Simulation summary

| Formula | Space group | System | Method | Remark | Result |
|---|---|---|---|---|---|
| Bi$_2$Se$_3$ | R$\bar{3}$c, No. 167 | neutral O at an interstitial site (O$_{\mathrm{i}}$), 30-atom cell, Se-rich | SevenNet-l3i5 (machine-learned potential) | - | defect formation energy -0.5 eV |
| MoPd$_5$ | P$\bar{6}$2m, No. 189 | (10$\bar{1}$0) face, 16.5 Å film | GGA-PBEsol | - | surface energy 2.0 J/m2 |
| Ru$_4$Pt | P6$_3$/mmc, No. 194 | (10$\bar{1}$0) face, 7.0 Å film | r²SCAN | - | surface energy 2.7 J/m2 |
| ScPd5Si | P4/mmm | Ni substituting for Si, 1 in 4 | r2SCAN+rVV10 | - | substitution energy 3.6 eV |
| Ag$_2$Au$_6$Sn | Imm2, No. 44 | - | r²SCAN | - | density of states within about 0.4 eV of the Fermi level 0.286 states/eV per atom; energy of mixing from Au8Sn and Ag8Sn in the I4/mmm structure -39.41 meV/atom |
| NbCr$_4$Ga | F$\bar{4}$3m, No. 216 | - | r2SCAN+rVV10 | - | density of states within about 0.4 eV of the Fermi level 0.569 states/eV per atom |
| ordered W$_{0.75}$Mo$_{0.25}$S$_{0.75}$Te$_{1.25}$ | P1, No. 1 | - | HSE | - | computed widest gap near the Fermi level 0.900 eV; computed gap between filled and empty levels 0.900 eV |
| ZrCu$_2$Ga | Fm$\bar{3}$m, No. 225 | Al replacing Ga (Al$_{\mathrm{Ga}}$), 1 in 8 | r2SCAN+D3(BJ)-ATM | - | substitution energy -0.3 eV |
| LiSrAs | Pnma, No. 62 | (010) face, 11.2 Å film | MACE-MPA-0 (machine-learned potential) | - | surface energy 0.7 J/m2 |
| Y$_2$VAsO$_8$ | I$\bar{4}$m2, No. 119 | neutral O self-interstitial (O$_{\mathrm{i}}$), 36-atom cell | r²SCAN | - | largest shift of a host atom 0.661 Å |
| α-Sr$_2$VO$_4$ | I4/mmm, No. 139 | (100) face, 7.6 Å film | r2SCAN+rVV10 | - | net moment 0.1 μB/atom |
| CaTi$_2$Ir$_3$ | P4/mmm, No. 123 | (110) face, 8.6 Å film | PET-MAD-S 1.6 (machine-learned potential) | - | surface energy 2.0 J/m2 |
| InAl$_2$P$_2$Sb | I$\bar{4}$m2, No. 119 | (100) face, 6.2 Å film | HSE | - | computed smallest direct gap 1.008 eV |
| PbCl$_3$ | Fm$\bar{3}$m, No. 225 | - | HSE | - | hole mass (harmonic mean over directions) 0.521 m_e |
| Ni5Cu3In4 | P3m1 | Pd substituting for Cu (next to 5 In and 9 Ni), 1 in 9 | r²SCAN | - | substitution energy -0.6 eV |
| TiNbCN | P$\bar{6}$m2, No. 187 | P replacing C (P$_{\mathrm{C}}$) (next to 5 Nb), 16.7% P | HSE | - | density of states within about 0.4 eV of the Fermi level 0.352 states/eV per atom |
| PtPd5As | P4/mmm | Si substituting for As, 1 in 4 | r²SCAN | - | lattice constant a 3.947 Å; lattice constant c 6.971 Å; mean distance from the doped site to its 8 nearest neighbours 2.426 Å; change in volume per atom -0.869 % |
| ZrTiMoIr | F$\bar{4}$3m, No. 216 | neutral Ti-on-Ir antisite (Ti$_{\mathrm{Ir}}$), 32-atom cell, from the pure elements | r²SCAN | - | defect formation energy 1.9 eV |
| L12 PdCu3 | Pm-3m | Ge substituting for Cu, 1 in 24 | GGA-PBEsol | - | density of states within about 0.4 eV of the Fermi level 0.311 states/eV per atom |
| Rh2In3 | - | (0001) film, about 11 Å thick, with Cd for the outermost In | GGA-PBEsol | - | work function 4.0 eV |
| In$_2$F$_3$ | C2/m, No. 12 | - | GGA-PBEsol | - | computed band gap 1.0 eV |
| BaGa$_2$Ge$_2$ | I4/mmm, No. 139 | (100) face, 13.4 Å film | HSE12s | - | work function 3.9 eV |
| Zr$_3$Mn$_3$Ir$_3$SiGe$_2$ | Imm2, No. 44 | - | SevenNet-l3i5 (machine-learned potential) | doubtful: it relaxed to a cell whose proportions differ from the given one's by over 8% | energy of formation -0.5 eV/atom |
| AuAlS$_2$ | P4$_2$/m, No. 84 | (101) face, 16.7 Å film | PBEsol+D3(BJ) | - | computed band gap 2.5 eV |
| CuAlSeTe | Cc, No. 9 | (010) face, 8.2 Å film | HSE | - | surface energy 0.4 J/m2 |
| ordered YNi$_2$Ge$_{1.5}$Si$_{0.5}$ | P$\bar{4}$m2, No. 115 | neutral Ni monovacancy (V$_{\mathrm{Ni}}$) (site 1 of 3), 30-atom cell, from the pure elements | GGA-PBEsol | - | defect formation energy 1.3 eV |
| RbK2Br3 | P1 | - | HSE | - | computed band gap 5.3 eV |
| SnInS$_2$Br | P2$_1$/m, No. 11 | - | MS0 | - | mean electron mass 0.48 m_e |
| MgPt$_6$Pd | Fm$\bar{3}$m, No. 225 | Al replacing Mg (Al$_{\mathrm{Mg}}$), 1 in 4 | r2SCAN+SOC | - | density of states within about 0.4 eV of the Fermi level 0.934 states/eV per atom |
| Zr$_2$N$_2$O | C2/m, No. 12 | (100) face, 9.5 Å film | GGA-PBEsol | - | surface energy 1.1 J/m2 |
| Hf2CSb | R-3m | (11-20) surface, 8.5 Å film | HSE | - | computed band gap 0.0 eV |
| Ti$_2$B$_3$ | C2/c, No. 15 | Al replacing B (Al$_{\mathrm{B}}$) (site 3 of 3), 1 in 30 | r²SCAN | - | lattice constant a 3.255 Å; lattice constant b 19.17 Å; lattice constant c 3.061 Å; mean distance from the doped site to its 2 nearest neighbours 2.034 Å; change in volume per atom 2.408 % |